At the ωB97X-D3(BJ) level, gaseous Se(NH2)(OtBu)⁻ (doublet, anion of: amido(tert-butoxo)selenium) shows a selenium–nitrogen distance of 1.865 Å, a selenium–oxygen distance of 2.478 Å and a N-Se-O bond angle of 77 deg.